- zinc blende GeSi, Re_Si center, ordered structure, -1 charge state: r2SCAN meta-GGA direction-independent on-site spring constant k of rhenium 21.3 eV/Å²